formula & system & method & remark & result \\
\hline
CHCC adsorbed on tetragonal MoSi2(110) with mixed Mo/Si termination & - & optB88-vdW//rev-vdW-DF2 & the same calculation in rev-vdW-DF2 missed its lab check & reaction energy of formation from gaseous CH4 and gaseous H2 4.31 eV \\
CCHCHCCHC adsorbed on O-precovered Rh(111) with 6.0 O atoms per nm² & supercell area of 1.01 nm² & r2SCAN+rVV10//rev-vdW-DF2 & the same calculation in rev-vdW-DF2 missed its lab check on clean surfaces; the slab's lower magnetic state isn't used & reaction energy of formation from gaseous CH4 and gaseous H2 7.97 eV; ΔΔE_ads vs. clean surface (positive = weaker binding) 1.26 eV \\